Computed values

| formula | symmetry | theory | remark | formation energy referenced to the P63/mmc phases of PdTe and PtTe [meV atom⁻¹] |
|---|---|---|---|---|
| PdPtTe2 | C2/m | RPA@r²SCAN | doubtful: it includes the strain energy of another functional's geometry | -21.42 |